| formula | space group | system | functional | remark | result |
|---|---|---|---|---|---|
| Sc single atom + V_Se(top) + V_Se(bottom), nearest pair, in free-standing 1T-HfSe2 monolayer | - | - | rev-vdW-DF2 on r²SCAN+rVV10 geometries | the same calculation in r2SCAN+rVV10 missed its lab check; may not be converged; the empty opening is metastable | penetration transition-state energy vs. free atom -3.02 eV; E_TS for penetration vs. adatom on the pristine sheet 1.13 eV |
| amorphous oxide with a metal composition of In:Ga:Zn = 3:2:1 | - | O atom (bonded to 3 In and 1 Ga at 1.92 to 2.40 Å), defect-free, quenched sample 6 | r²SCAN | such values missed their lab check; a learned potential made the glass | ¹⁷O quadrupolar coupling constant C_Q 3.24 MHz; η_Q 0.68 |
| wurtzite GaN with As on 2.08% of the anion sites | - | stress-free, Ga48N47As cell, uniform polarization reversal through the layered hexagonal structure | r²SCAN+rVV10 | not checked against measurements | polarization switching barrier 492.3 meV per formula unit; E_reversed − E_initial (dopants fixed in place) 0.0 meV per formula unit; spontaneous polarisation along c, taken as half the switched charge 132.8 μC cm⁻² |
| SiH4* → SiH3* + H* on the Si-terminated tetragonal WSi2(112) surface with 4.0 N(CH3)2/nm² preadsorbed | - | 1.24 nm² cell | optB88-vdW//rev-vdW-DF2 | the same calculation in rev-vdW-DF2 missed its lab check on clean surfaces' barriers; it binds differently on the clean surface | TS energy shift, covered minus clean surface, gas-referenced 0.23 eV |
| amorphous oxide with a metal composition of In:Ga:Zn = 2:3:1 | - | O atom (bonded to 1 In, 1 Ga and 1 Zn; 3.49 Å from the defect) at an O vacancy holding two H (charge 0; as two H on metals; the missing O was bonded to 1 In and 2 Ga; nearest metals Ga at 2.0 Å, In at 2.1 Å, Ga at 2.5 Å, In at 3.0 Å and Ga at 3.4 Å) | r²SCAN | not checked against measurements; a learned potential made the glass; with the core hole its sign may differ | initial-state chemical shift of the O 1s binding energy from its mean in the defect-free film -0.47 eV; O 1s BE shift (initial state only, same atom, defective minus pristine) -0.03 eV |
| corundum (Al2O3) | - | Ca-H pair (Ca_Al–H_i), charge +2, spin 1, about C1 symmetry, nucleus: Al with 6 O at 1.80 to 2.19 Å, 2.19 Å from the atom with the most spin | HSE | the isotropic part lacks core polarization | ²⁷Al principal hyperfine constant A_ii (smallest in magnitude) -11.1 MHz; principal ²⁷Al hyperfine coupling of second-largest magnitude -11.7 MHz; largest-magnitude principal value of the ²⁷Al hyperfine tensor -12.0 MHz |
| the reaction (CH3)2NNH2* → CH3N(CH2)NH2* + H* on Rh(111) precovered with 3.0 PF3 per nm² | - | 1.01 nm² cell | rev-vdW-DF2 | this method missed its lab check on clean surfaces' barriers; the barrier may be too high, as the path starts above the reactants' lowest state; the layer rearranges into a higher form than its reference, and a lower one may exist; any barrier to entering the layer is left out | E_TS relative to the gas-phase reactant -0.92 eV |
| Pd in place of one Ir atom 2.2 Å below the stepped Ir(211) surface | - | - | r²SCAN+rVV10 on rescaled rev-vdW-DF2 geometries | the same calculation in rev-vdW-DF2 missed its lab check on pure metals | substitution energy of Pd for Ir relative to bulk Pd and bulk Ir 0.28 eV; E_segr from a like site at 4.6 Å depth to this site (negative if exothermic) -0.18 eV |
| O vacancy with added S near the amorphous SiO2/amorphous InGaZnO4 interface | - | 0.7 Å into the amorphous InGaZnO4 from interface 2 | HISS | one site in one model; not checked against measurements | energy gain on capture of a free S atom (positive if bound) without change of the charge state +1 2.77 eV; energy gain on capture of a free S atom (positive if bound) without change of the charge state 0 4.83 eV |
| c-In2O3 | - | Ga-F pair (Ga_In–F_i), charge 0, spin 1/2, on the In site with 6 O at a mean 2.18 Å, about C1 symmetry, nucleus: In with 6 O at 2.12 to 2.32 Å, 2.32 Å from the atom with the most spin | PBEsol on HSE06 geometries | - | quadrupolar coupling constant C_Q of ¹¹⁵In -123 MHz; Voronoi spin population of the atom -0.004 electrons |
| SrF2 | Fm-3m | fluorite-type structure, in shear on (001) along [100], other stresses relaxed | GGA-PBEsol | past the first instability in r2SCAN | Cauchy shear stress at 49% shear strain 8.97 GPa |
| B4 ZnO | - | Ga-N pair (Ga_Zn–N_O), charge +1, spin 1/2, about Cs symmetry, nucleus: Zn with 3 O at 1.96 to 1.99 Å and 1 N at 2.00 Å, 2.0 Å from the atom with the most spin, mean of 2 alike | DD-PBE0 on HSE06 geometries | - | zinc-67 nuclear quadrupole coupling constant (NQCC) 7.96 MHz; Voronoi spin population of the atom 0.019 electrons |
| F-covered AlN(0001) (3 F per 4 topmost Al) | - | In atom (bonded to 2 C, and to F of the surface) of intact adsorbed InMe3, coverage 1.00 per nm² | PBEsol ΔSCF on r²SCAN+rVV10 geometries | its lab check passed, but had no case like this; the slab has an unscreened polarization field; partly dissociated, with a bond stretched by over 18%; the slab's own field lowers the top's lines by roughly 0.55 eV against the substrate's; its calibration, in a metal, may not carry over; at best metastable, as a reacted form is lower; a bond of the surface opens | In 3d5/2 binding energy (referenced to the vacuum level of the adsorbate-free surface, calibrated to one measured line) 452.11 eV |
| short-circuited Ru(0001)/wurtzite Al0.67Sc0.33N(0001)/Ru(0001) capacitor | - | 8 cation planes thick, ordered alloy with zigzag chains of the rarer cation, hcp Ru strained to fit the film, abrupt single-domain model, polarized from bottom to top, with one N moved from the film's outermost layer into the electrode at the bottom interface, one per 83 Å², neutral cell, planes counted from the interface that the polarization points away from | r²SCAN+rVV10 | not checked against measurements | mean net Bader charge on the cations of cation layer 1 2.16 e; mean net Bader charge on the cations of cation layer 2 2.23 e; mean net Bader charge on the cations of cation layer 3 2.23 e; mean net Bader charge on the cations of cation layer 4 2.23 e; mean net Bader charge on the cations of cation layer 5 2.23 e; mean net Bader charge on the cations of cation layer 6 2.23 e |
| Ge–Ge bond breaking in Ge(OGeH3)(GeH3)2–GeH3 by OH⁻ in aqueous medium, a molecular model of germanium covered by its native oxide | - | 3 further explicit waters, etchant at 1 mol/L, direct path with no adduct | r²SCAN-D4/SMD//B3LYP-D4 | this method missed its lab check; a structure keeps a stray imaginary mode | ΔG(INT) relative to isolated reactants (bond cleaved, new group on central atom, T = 25 °C) 57.6 kJ mol⁻¹ |
| Ge- and Sn-codoped o-ZrO2 (Pca2₁), Ge at 6.25% and Sn at 6.25% of the cation sublattice | - | stress-free, one quasi-random Zr28Ge2Sn2O64 cell | r²SCAN+rVV10 | not checked against measurements; uncertain, as one strain is very soft | bulk modulus K (VRH) 164 GPa; Hill-averaged shear modulus 81 GPa |